At the DD-PBE0 on HSE06 geometries level, Ti incorporated on the Zr sublattice (TiZr) in monoclinic ZrO2 (space group P21/c) (charge -1, spin 1/2, about C1 symmetry, nucleus: Zr with 7 O at 2.06 to 2.29 Å, 3.43 Å from the atom with the most spin) (remark: hardly checked against measurements for such a metal; the isotropic part lacks core polarization) shows a Zr-91 spin-dipolar hyperfine constant A_dip (A∥ = A_iso + 2A_dip) of -0.29 MHz.

According to DD-PBE0 on HSE06 geometries, S incorporated on the O sublattice (SO) in HfZrO4 (space group Pc) (polar orthorhombic phase, Hf and Zr in alternate (001) planes, charge -1, spin 1/2, on the O site with 1 Hf and 2 Zr at a mean 2.11 Å, about C1 symmetry, nucleus: Zr with 7 O at 2.01 to 2.34 Å, 3.83 Å from the atom with the most spin) (remark: hardly checked against measurements for such a metal; the orbital term is left out, and may be large; the isotropic part lacks core polarization) has a Zr-91 spin-dipolar hyperfine constant A_dip (A∥ = A_iso + 2A_dip) of 0.80 MHz.